Calculated properties

| Crystal | Symmetry | Case | Method | Remark | Result |
|---|---|---|---|---|---|
| In2O3 in the amorphous state | - | In atom (bonded to 5 O at 2.09 to 2.21 Å), defect-free, quenched sample 7 | r2SCAN | such values missed their lab check, which had only other elements; a learned potential made the glass | ¹¹⁵In C_Q 194 MHz; quadrupolar asymmetry 0.89 |
| monoclinic hafnia | P21/c, no. 14 | As substitutional on O, threefold O site, charge +5, As relaxed off the site, like an interstitial beside a vacancy, no free-carrier scattering, 1e20 defects/cm³, averaged over directions | HSE06 (partly with r²SCAN force constants) + T-matrix and Boltzmann transport | the same calculation in r2SCAN missed its lab check on dopants that give free carriers; the defect's scattering is probably a little low; the host's anharmonic force constants fit less well than usual | relative lowering of the 300 K lattice thermal conductivity 35 %; defect-induced thermal resistivity at room temperature 41 m K/kW |